Compound; Case; Theory; Remark; Result
product complex of the gas-phase protolysis Ti(N(CH3)2)2Cl2 + HI → Ti(N(CH3)2)Cl2I + HN(CH3)2; spin multiplicity 1; ωB97X-D3(BJ); -; "ΔS with respect to the free reactants at 298 K and 1 bar -162.3 J/(mol K); Hirshfeld fragment charge (first reactant) 0.05 e"
sinoite (Si₂N₂O); C_N-B_Si complex, charge -1, spin 1/2, about C1 symmetry, nucleus: Si with 1 O at 1.63 Å, 2 N at 1.72 to 1.75 Å and 1 C at 1.81 Å, 1.81 Å from the atom with the most spin; HSE06; the isotropic part lacks core polarization; "isotropic HFCC of ²⁹Si 42.4 MHz; axial component b of the ²⁹Si hyperfine tensor (A∥ = a + 2b) -1.84 MHz"
the reaction AlH3(N(CH3)3)* → AlH2(N(CH3)3)* + H* on Al-terminated θ-CuAl2(001) precovered with 21.9 Cu per nm²; 1.46 nm² cell; r2SCAN+rVV10//rev-vdW-DF2; "the same calculation in rev-vdW-DF2 missed its lab check on clean surfaces' barriers; the layer has a lower arrangement that the search missed; the surface itself rearranges; counts from the reactant's rearranged layer; the layer is metastable"; TS energy shift, covered minus clean surface, gas-referenced -1.70 eV
uncovered (0001) face of ruthenium; band of the symmetric Ru-Si stretch of SiH bonded to three Ru (one mode per cell) at the reacting site after the step SiH3(NiPr2) → SiH3* + NiPr2*, 1.0 nm² surface cell; PBEsol; "such values missed their lab check in r2SCAN+rVV10; the product may have lower forms"; harm. freq. 405 cm-1